Simulation summary

Within r²SCAN, the Ti-terminated C49 TiSi2(010) / 8 Cl atoms per nm² / Si2-terminated C49 TiSi2(010) junction (listed from the bottom up, close-packed rows parallel) (remark: an idealized interface) is found to have a mean Bader partial charge of Cl in the interlayer of -0.65 e, a d_min(Cl-Si) of 3.37 Å and a d_min(Cl-Ti) of 2.22 Å.

the reaction HCl* → Cl* + H* on Ru(0001) precovered with 6.9 Cl per nm² (1.02 nm² cell) was studied in rev-vdW-DF2 (remark: the saddle is mainly another motion than the bond's breaking), where its TS Cl···H distance (bond cleavage) equals 1.37 Å, its imaginary frequency of the transition state (magnitude, rigid slab) equals 308 1/cm, its net QTAIM charge on the adsorbate in the transition state equals -0.02 e and its ΔZPE‡ (forward) equals -0.07 eV.

Vacancy-assisted Pt migration in molybdenum phosphide MoP (P-6m2, no. 187) (substitutional on the P site, paired with V_P) was studied in RPBE on r²SCAN geometries (remark: the same calculation in r2SCAN missed its lab check), where its activation energy of diffusion at a fixed vacancy concentration equals 1.45 eV.

Ca on Al's site next to F on O's site in alpha-Al2O3 (R-3c) (in its lowest form at each charge) was studied in DD-r²SCAN (remark: the supercell may bias an open shell's anisotropy; not checked against measurements), where its gradient of formation energy against tensile biaxial strain, (001) plane, charge +1, p-type limit (E_F at VBM) equals -297 meV/%, its strain derivative of the defect formation energy for uniaxial stress along [100] (tensile strain positive), charge state +1, E_F at the VBM, minimum over defect orientations equals -158 meV/% and its maximum strain derivative of the defect formation energy over orientations, uniaxial tension along [100], charge state +1, Fermi level at the VBM equals -55 meV/%.

Within r²SCAN + T-matrix and Boltzmann transport, a Na substitutional on C (Na_C) in 4H-SiC (4H, Na on the C(h) site, off-center (interstitial–vacancy-like), q = +2, 1 unpaired electron, no free-carrier scattering, direction-averaged) (remark: this method missed its lab check on dopants that give free carriers; the defect's scattering is probably a little low; leaves out scattering by the defect's spin or reorientation; may not be converged in the phonon mesh) is found to have a κ_ph (T = 300 K, n_def = 1 × 10¹⁷ cm⁻³) of 426 W/mK, a κ_L at room temperature with 1 × 10¹⁸ defects/cm³ of 405 W/mK, a lattice heat conductivity for 1 × 10¹⁹ defects per cubic centimeter at room temperature of 313 W/mK and a lattice thermal conductivity (LTC) with 1 × 10^20 defects/cm^3 at room temperature of 146 W/mK.

the second intermediate in the aqueous cleavage of the Si-N bond of Si(OSiH3)2(NH2)-NHSiH3 (a cluster model of silicon oxynitride) by H3PO4 with H3O⁺ (3 further explicit waters, etchant at 1 mol/L, its parts already together, associative path; at this point: adduct) was studied in ωB97M-V/SMD//B3LYP-D4, where its WBI of the Si–N bond to the leaving group equals 0.44, its central Si atomic charge (IAO) equals 1.86 e and its IAO-derived partial atomic charge on the N being displaced equals -0.92 e.

An In atom (with a share of the trapped electrons; neighbours O at 2.12, 2.22, 2.29 and 2.38 Å; nearest metal Zn at 2.84 Å; 1.95 Å from the defect) at an O vacancy with one H 3.6 Å away (charge -1; as H on metal; the missing O was bonded to 1 In and 3 Zn; the metals nearest to the vacant site are In at 2.0 Å, Zn at 2.1 Å, In at 2.4 Å, In at 2.6 Å and Zn at 3.1 Å) in amorphous In-Zn-O with In:Zn = 1:1 was studied in r²SCAN ΔSCF (remark: not checked against measurements; a learned potential made the glass; it may ionize in a larger cell; metals trap two of the electrons, and in HSE06 such forms are almost never as stable as charge +1; without the cell's charged background, about 0.2 eV higher per unit of positive charge), where its core-electron binding energy shift ΔCEBE of In 3d from the In mean in the defect-free film equals -0.63 eV.

Mg interstitial in a-Si4O5N2 (midgap Fermi level) was studied in DD-PBE0 on r²SCAN geometries (remark: not checked against measurements; a learned potential made the glass; no lower charge was tried; this method may prefer other sites), where its energetically favoured charge state equals 0.00 e.

the gas-phase abstraction SiHCl3 + GeH3 → SiHCl2 + GeH3Cl was studied in transition-state theory with Eckart tunneling on PW6B95-D3(BJ)//ωB97X-D3(BJ), where its log10 of the high-pressure-limit rate constant (cm³ molecule⁻¹ s⁻¹) at 100 °C equals -23.0, its log10 of the high-pressure-limit rate constant (cm³ molecule⁻¹ s⁻¹) at 200 °C equals -20.8, its log10 of the high-pressure-limit rate constant (cm³ molecule⁻¹ s⁻¹) at 300 °C equals -19.3 and its log10 of the high-pressure-limit rate constant (cm³ molecule⁻¹ s⁻¹) at 400 °C equals -18.2.

Within r²SCAN-D4/SMD//B3LYP-D4, the aqueous cleavage of the Si-Si bond of SiH(NH2)2-SiH3 (a cluster model of silicon-rich nitride) by water (associative mechanism, in pure water, 3 extra water molecules treated explicitly) (remark: this method missed its lab check; the change with temperature is unreliable) is found to have a per-bond log10 TST rate (rate in s⁻¹) in water alone at T = 80 °C of 3.0 and a per-bond log10 TST rate (rate in s⁻¹) in water alone at T = 160 °C of 3.3.

Within r²SCAN+rVV10//rev-vdW-DF2, MoF5 adsorbed on H-precovered (14.8 nm⁻²) Si-terminated Mo3Si(110) (simulation cell of 1.35 nm² in the surface plane) (remark: the same calculation in rev-vdW-DF2 missed its lab check on clean surfaces; the layer rearranges into a higher form than its reference, and a lower one may exist; it may split as it lands) is found to have an adsorbate binding energy (negative = attractive) of -3.18 eV.

Within r²SCAN on HSE06 geometries, a P substitutional on Si (P_Si) in zircon (ZrSiO4) (charge -2, spin 1/2, about C1 symmetry, nucleus: P with 3 O at 1.65 to 1.83 Å and 1 Si at 2.45 Å, part of the defect and with the most spin) (remark: this charge is never the stable one; the isotropic part lacks core polarization) is found to have an isotropic ³¹P hyperfine coupling constant of 1813 MHz and a ³¹P dipolar HFC A_dip (A∥ = A_iso + 2A_dip) of 176 MHz.

Within binary-encounter-Bethe (BEB) theory on G0W0 levels//ωB97X-D3(BJ), gaseous Si(SiH3)Cl2 (name: dichloro(silyl)silicon) (remark: not checked against measurements) is found to have a total electron-impact ionization cross section Q_ion(10 eV) of 0.198 Å², a total electron-impact ionization cross section Q_ion(12 eV) of 0.564 Å², a total electron-impact ionization cross section Q_ion(15 eV) of 2.54 Å², a total electron-impact ionization cross section Q_ion(20 eV) of 6.38 Å², a total electron-impact ionization cross section Q_ion(30 eV) of 11.3 Å² and a total electron-impact ionization cross section Q_ion(50 eV) of 14.5 Å².

Within PBEsol ΔSCF on r²SCAN+rVV10 geometries, a C atom (bonded to 2 H, O and C; one of 4 alike) of intact adsorbed Si(OEt)4 on pristine MgO (100) facet (adsorbate coverage of 0.71 per nm²) (remark: its lab check passed, but had no case like this) is found to have an E_B(C 1s) (adsorbate-free surface E_vac = 0, calibrated to one experimental line) of 290.93 eV.

Within r²SCAN+rVV10, the etch step (*Ge)(*GeH)(*Si)SiH + Cl2(g) → (*Ge)(*GeH)SiHCl + *SiCl (Cl2 breaking the Si-Si back bond) on Si0.5Ge0.5(100)-(2×1), with one H on each dimer atom (at the Si that starts bonded to H at 1.49, Si at 2.36, Ge at 2.40 and Ge at 2.45 Å, whose 2.36 Å bond breaks, 1.22 nm² cell) (remark: its k-points omit Γ, so the gap may be too wide; one random arrangement of the alloy) is found to have a pre-reaction highest occupied energy level of the slab with respect to vacuum of -5.06 eV, a LUMO level of the slab before the etch step (E_vac = 0) of -3.38 eV, a slab HOMO energy vs. vacuum after reaction, with any gas-phase product removed of -5.38 eV and a slab LUMO energy vs. vacuum after reaction, with any gas-phase product removed of -3.66 eV.

Within HSE, the vacancy–Si complex (V_Al–Si_Al) in wurtzite AlN (charge -1, spin 1/2, about C1 symmetry, nucleus: Al with 4 N at 1.89 to 1.90 Å, 4.62 Å from the atom with the most spin) is found to have a quadrupole coupling constant C_Q(²⁷Al) of 1.70 MHz, an EFG asymmetry parameter η of 0.34, a spin-up minus spin-down electron count in the atom's Voronoi cell of 0.004 electrons, a net s-electron spin within the atom's projector augmented-wave sphere of 0.001 electrons, a l = 1 component of the spin population in the atom's PAW sphere of 0.002 electrons and a d-orbital spin population in the atom's PAW sphere of 0.001 electrons.

the Al-Hf compound Al3Hf (I4/mmm, no. 139) (stoichiometric composition, Strukturbericht D0_22) was studied in RPBE + transition-state theory with r²SCAN vibrations (remark: the same calculation in r2SCAN missed its lab check on diffusion in compounds; a lower path may exist), where its Arrhenius activation energy of the c-axis mass-transport diffusion coefficient of complete formula units (not a tracer coefficient) at 300 °C equals 4.24 eV, its log10 of the mass-transport (not tracer) diffusion coefficient of whole formula units in cm²/s at 100 °C along the c axis equals -57.0, its log10 of the mass-transport (not tracer) diffusion coefficient of whole formula units in cm²/s at 300 °C along the c axis equals -37.1 and its log10 of the mass-transport (not tracer) diffusion coefficient of whole formula units in cm²/s at 400 °C along the c axis equals -31.6.

gaseous Ge(NH2)3 (name: triamidogermanium) was studied in binary-encounter-Bethe (BEB) theory on G0W0 levels//ωB97X-D3(BJ) (remark: not checked against measurements), where its total electron-impact ionization cross section Q_ion(8 eV) equals 0.0706 Å², its total electron-impact ionization cross section Q_ion(10 eV) equals 0.377 Å², its total electron-impact ionization cross section Q_ion(12 eV) equals 1.18 Å², its total electron-impact ionization cross section Q_ion(15 eV) equals 2.63 Å², its total electron-impact ionization cross section Q_ion(20 eV) equals 5.26 Å² and its total electron-impact ionization cross section Q_ion(30 eV) equals 8.93 Å².

Within r²SCAN+rVV10, the reaction Si-O + HF → Si-F + H-O of one molecule with one Si-O bond in amorphous Y2Si2O7 (at one 1.67 Å bond picked as typical, with the attacked Si bonded to 4 O, and the leaving O to 2 Si at an angle of 123° to the bond, at the transition state) (remark: a learned potential made the glass; other bonds change too; the highest of 2 saddles; the H passes by way of another atom; a higher saddle may lie on the way) is found to have a Bader charge on Si at the site of attack of 3.21 e, a Bader effective charge of the departing O atom of -1.44 e, a Bader charge on the F atom of the molecule of -0.88 e and a net atomic charge of the transferred H from Bader analysis of 0.63 e.

the reaction OH* → H* + O* on Ni-terminated δ-Ni2Si(100) (axes b < a < c) precovered with 13.4 Si per nm² (simulation cell of 1.05 nm² in the surface plane) was studied in rev-vdW-DF2 (remark: not checked against measurements; the surface itself rearranges), where its reaction energy for separately adsorbed reactants and products equals -0.71 eV.

The band of the O-H stretch of hydrogen-bonded OH bonded to Si (one mode per cell) at the reacting site after the step In-O-H* + HfCl4 → In-O-HfCl3* + HCl (earlier: InMe3 binds at O-H and loses Me as CH4, then H2O replaces the grafted group's Me with OH, releasing CH4 (twice)) on α-cristobalite SiO2(101) with 4.9 single silanols per nm² (1.6 nm² cell) was studied in GGA-PBEsol (remark: not checked against measurements; another conformer than in r2SCAN+rVV10; the product may have lower forms), where its infrared intensity per cell for polarization perpendicular to the surface equals 410 km/mol.

Within r²SCAN+rVV10, anatase TiO2 with 1 Zn for Ti and 2 interstitial H in 16 formula units (lowest arrangement found, stress-free, space group P1) (remark: not checked against measurements) is found to have a mean Ti–X distance (X = bonded atom) of 1.945 Å, an effective coordination number of Ti of 5.9, a mean Zn–X distance (X = bonded atom) of 2.031 Å, an effective coordination number of Zn of 5.7, a mean H–X distance (X = bonded atom) of 0.978 Å and an effective coordination number of H of 1.

The band of the O-H stretch of OH bonded to Ga (one mode per cell) at the reacting site before the step O-SnMe3* + H2O → O-SnMe2(OH)* + CH4 (earlier: SnMe4 binds at O-H and loses Me as CH4) on OH-terminated amorphous InGaZnO4 (6.9 OH nm⁻²) (lateral cell size 1.2 nm²) was studied in r²SCAN+rVV10 (remark: not checked against measurements; one small patch, and a learned potential made the glass), where its infrared intensity per cell for polarization perpendicular to the surface equals 5.6 km/mol.

The reaction GeH3SiH3(g) → GeH2SiH3* + H* (dissociative adsorption) at the two atoms of one dimer (bare Ge and bare Ge) on clean Ge(001)-(2×1) (2.56 nm² slab cell) was studied in RPBE//r²SCAN+rVV10 (remark: not checked against measurements), where its binding energy before reaction (negative if bound) equals 0.19 eV and its reaction energy with the separated reactants as the zero of energy, to the product equals -0.90 eV.